Calculated properties

tetragonal tin monoxide, Y$_{Sn}$ by r2SCAN+rVV10 => net atomic charge of Y from Bader analysis, defect charge state +1 2.12 e
reduced-density amorphous InGaZnO$_4$ (ρ = 4.75 g cm⁻³), In atom (neighbours O at 2.08, 2.10, 2.11, 2.12 and 2.27 Å; nearest metal Zn at 3.00 Å), quenched structure 8, no defects by HSE06 ΔSCF on r2SCAN geometries (remark: not checked against measurements; a learned potential made the glass) => ΔE$_B$(In 3d) with respect to the pristine-film In average -0.12 eV
the gas-phase reaction Ru(EtCp)Me(CO)2 → Ru(EtCp)(CO)2 + Me by a collision-limit estimate on ωB97M-V//PBE0-D3(BJ) (remark: not checked against measurements) => log10 of the upper-bound first-order rate constant (s⁻¹) in the high-pressure limit at 200 °C -6.9, log10 of the upper-bound first-order rate constant (s⁻¹) in the high-pressure limit at 300 °C -2.5, log10 of the upper-bound first-order rate constant (s⁻¹) in the high-pressure limit at 400 °C 0.7
β-silicon nitride, v$_{N}$–Si$_{N}$, at N sites with 3 Si neighbors (average 1.73 Å) and 3 Si neighbors (average 1.74 Å), spin moment 1 μB in the +1 charge state and 0 μB in the 0 charge state, with the +1 charge state in a metastable structure by DFT (r2SCAN) (remark: this method missed its lab check) => (+/0) donor level above the valence band 0.94 eV, (+/0) donor level below the conduction band 4.05 eV
gas-phase dissociative ionization e⁻ + EtCp → C5H4⁺ (SMILES [C]1C=CC=C1) + C2H5 + 2 e⁻, parent molecule: ethylcyclopentadienyl radical by B2GP-PLYP-D3(BJ)//ωB97X-D3(BJ) (remark: not checked against measurements) => minimum energy thermochemically required for the reaction at 0 K 12.81 eV
reaction Rh(CH2CHCH2)3(g) + 9/2 N2H4(g) → Rh(s) + 6 HCN(g) + 15/2 H2(g) + 3/2 N2(g) + 3 CH4(g) by ωB97M-V with measured sublimation enthalpies (remark: this method missed its lab check) => ΔH$_{rxn}$(298 K) -0.54 eV
Si(110) covered with hydrogen except at the reacting site, band of the symmetric Ge-H stretch of GeH3 bonded to Ge (one mode per cell) at the reacting site before the step GeH3* → GeH* + H2(g) (at two bonded surface atoms (Ge-GeH3 and Ge-H)), slab model with a cell area of 1.3 nm² by rev-vdW-DF2 => harmonic vibrational frequency 2031 cm⁻¹
tungsten (space group Im-3m), tensile axis ∥ [210], all other σ$_{ij}$ = 0 by DFT (r2SCAN) => min. W-W distance at max. stress (neighbors defined at zero strain) 2.69 Å, largest separation of initially neighboring tungsten atoms at the highest stress reached 3.49 Å
aqueous cleavage of the Si-O bond of Si(OH)3-OH by HF with HCl, microsolvated by 3 additional H2O, c(preassociated etchant) = 1 mol/L, associative path by PBE0-D3(BJ)/SMD//B3LYP-D4 (remark: this method missed its lab check) => Gibbs free energy change from the isolated reactants to transition state 3 (silicon–oxygen bond scission) at 25 °C 20.2 kJ/mol, ΔG of the product complex vs. separated reactants (25 °C) -15.3 kJ/mol
the gas-phase ion-pair formation e⁻ + Mo(iPr)F5 → Mo(iPr)F4⁺ (as loosely held pieces) + F⁻ + e⁻ by r2SCAN-D4//ωB97X-D3(BJ) (remark: not checked against measurements; a ground state's spin is unsure; DFT may falsely share the charge between the ion's pieces) => minimum energy thermochemically required for the reaction at 0 K 9.30 eV
PZT 50/50 (space group R3m), As$_{i}$, under the most favourable growth conditions for the dopant, Δμ_As = -0.07 eV relative to the elemental phase by r2SCAN with HSE06 band edges (remark: a lower state may be missing; an unsure finite-size correction; not checked against measurements) => formation energy in the +5 charge state with the Fermi level at the valence band maximum -5.96 eV
amorphous In-Zn oxide (In:Zn = 1:2), In atom (neighbours O at 2.08, 2.13, 2.14 and 2.19 Å; nearest metal Zn at 3.09 Å; 1.88 Å from the defect) at an O vacancy (charge +1; the missing O was bonded to 4 In; nearest metals In at 1.9 Å, In at 2.1 Å, In at 2.5 Å, Zn at 2.9 Å and In at 2.9 Å) by LAK on r2SCAN geometries (remark: a learned potential made the glass; it may ionize in a larger cell; this form is never the stable one in HSE06) => s contribution to the local spin moment in the PAW sphere 0.030 electrons, α minus β p-electron population in the atom's PAW sphere 0.021 electrons, local d spin magnetization in the PAW sphere 0.010 electrons
thermal ALD of TiSi2 on Si-terminated C54-TiSi2(111) from TiCpCl3, then SiH2Cl2, doses: 10 Pa for 2 s then 100 Pa for 10 s, with 5 s purges by a mean-field microkinetic model on optB88-vdW//rev-vdW-DF2 (worse than guessing on published processes) (remark: this model missed its lab check; the model has no sink for the precursor's carbon, so any that stays limits growth; saturation is unsure, as dense layers rebuild the surface; no growth of TiSi2; that may be false, as this functional puts deposition too far uphill) => net Si atom uptake per ALD cycle at 100 °C 0.00 atoms/nm², net Ti atom uptake per ALD cycle at 100 °C 0.00 atoms/nm²
non-crystalline Ta$_2$O$_5$ with 4.7 surface OH groups per square nanometer, reaction Ru(PhEt)(Et-chd) → RuC8H12* + C8H10* (Ru(PhEt)(Et-chd) = (1-ethyl-1,4-cyclohexadiene)(ethylbenzene)ruthenium), 1.27 nm² periodic slab model by r2SCAN+rVV10 (remark: crowded by its periodic images; one patch of a glass that a learned potential made; the saddle may be that of another motion; the slab has a lower form) => Bader net atomic charge of the reacting O at the saddle point -1.21 e, Bader net atomic charge of the reacting Ru at the saddle point 0.46 e
gas-phase reaction SeH(vinyl) → SeH + vinyl by a collision-limit estimate on CCSD(T)//PBE0-D3(BJ) (remark: not checked against measurements) => log10 of the upper-bound first-order rate constant (s⁻¹) in the high-pressure limit at 200 °C -15.7, log10 of the upper-bound first-order rate constant (s⁻¹) in the high-pressure limit at 300 °C -9.9, log10 of the upper-bound first-order rate constant (s⁻¹) in the high-pressure limit at 400 °C -5.8
gas-phase dissociative electron attachment e⁻ + Zr(NEt2)2 → Zr(NEt2) + NEt2⁻ by ωB97M-V//ωB97X-D3(BJ) (remark: not checked against measurements; a ground state's spin is unsure; spin-contaminated) => minimum energy thermochemically required for the reaction at 0 K 3.12 eV
amorphous oxide with a metal composition of In:Ga:Zn = 4:2:3, O atom (bonded to 3 In; 2.61 Å from the defect) at an O vacancy holding two H (charge +2; as one H on metal and a hydroxyl; the missing O was bonded to 2 In and 2 Ga; nearest metals Ga at 1.8 Å, Ga at 2.2 Å, In at 2.4 Å, In at 2.5 Å and Zn at 3.5 Å) by LAK on r2SCAN geometries (remark: such values missed their lab check; a learned potential made the glass) => ¹⁷O C_Q 4.98 MHz
α-quartz SiO$_2$(0001) surface at a geminal hydroxyl coverage of 9.7 nm⁻², Al atom (bonded to 3 C, and to O of the surface) of intact adsorbed AlMe3, surface concentration Γ = 0.70 nm⁻² by r2SCAN ΔSCF on r2SCAN+rVV10 geometries (remark: not checked against measurements) => Al 2p3/2 core-level shift vs. Al bonded to 3 C in gas-phase Al(CH3)3 -1.44 eV, initial-state part of the Al 2p3/2 shift (relative to Al bonded to 3 C in gaseous AlMe3) -0.52 eV, final-state (screening) part of the Al 2p3/2 shift (relative to Al bonded to 3 C in gaseous AlMe3) -0.92 eV
zinc-blende GaP (space group F-43m), interstitial H, charge +1, no free-carrier scattering, 1e20 defects/cm³, 300 K, relaxation-time approximation by r2SCAN + T-matrix and Boltzmann transport (remark: this method missed its lab check on dopants that give free carriers; the defect's scattering is probably a little low; rough, as an atom is too loosely held to be harmonic) => ν at 50% cumulative κ$_L$ 1.6 THz, phonon mean free path at 50% cumulative thermal conductivity 210 nm
SiGe (space group F-43m), recoiling Si atom, bonded to 4 Ge, 144-atom cell at 0 K, kicked along [-1 -0.72 0.65], 11° from pointing at a bonded neighbour, on a line that passes 0.5 Å from the Ge atom 2.4 Å ahead by r2SCAN molecular dynamics (remark: not checked against measurements; from the kinematics of one head-on collision with a free atom) => kinematic threshold energy E$_{th}$ of incident H ions for any lasting lattice damage 147 eV, kinematic threshold energy E$_{th}$ of incident He ions for any lasting lattice damage 45.1 eV, kinematic threshold energy E$_{th}$ of incident B ions for any lasting lattice damage 24.5 eV, kinematic threshold energy E$_{th}$ of incident F ions for any lasting lattice damage 20.5 eV, kinematic threshold energy E$_{th}$ of incident Ar ions for any lasting lattice damage 20.3 eV, kinematic threshold energy E$_{th}$ of incident As ions for any lasting lattice damage 24.8 eV
corundum (aluminum oxide), F$_{O}$, lowest formation energy configuration for each q by hybrid DFT (HSE06) (remark: not checked against measurements) => ε(+1/-1) − E$_{VBM}$ at ΔV/V = -1.5% (hydrostatic) 7.613 eV, ε(+1/-1) − E$_{VBM}$ at ΔV/V = +1.5% (hydrostatic) 7.472 eV, defect level E(+1/-1) − E$_v$, (001) biaxial strain of -2% 7.669 eV, defect level E(+1/-1) − E$_v$, (001) biaxial strain of +2% 7.168 eV, ε(+1/-1) − E$_{VBM}$ for the lowest-energy orientation under [100] uniaxial stress at -1% strain 7.548 eV, ε(+1/-1) − E$_{VBM}$ for the lowest-energy orientation under [100] uniaxial stress at +1% strain 7.457 eV
cadmium selenide (space group F-43m), twin lamella three spacings thick on (111), both interfaces combined by HSE06 on r2SCAN geometries => potential energy offset for electrons across the fault, cation-face side minus anion-face side 0.056 eV
amorphous Si2N2O, reaction Si-O + H2 → Si-H + H-O of one molecule with one Si-O bond, at one 1.63 Å bond picked for a low transition state, with the attacked Si bonded to 3 O and 1 N, and the leaving O to 2 Si at an angle of 120° to the bond by PBE0-D3(BJ) on r2SCAN+rVV10 geometries (remark: the same calculation in r2SCAN+rVV10 missed its lab check on reaction energies; a learned potential made the glass; the attacked bond doesn't fully break) => ΔE$_r$ with respect to the isolated gas molecule and the empty glass host (exothermic if < 0) 0.24 eV
reaction H2* → 2 H* on Al/Sc-terminated Al3Sc(111) precovered with 13.8 N per nm², periodic surface cell of 1.16 square nanometres by r2SCAN+rVV10//rev-vdW-DF2 (remark: the same calculation in rev-vdW-DF2 missed its lab check on clean surfaces' barriers; the surface itself rearranges; counts from the reactant's rearranged layer; the layer is metastable; it binds differently on the clean surface) => TS energy shift, covered minus clean surface, gas-referenced 0.40 eV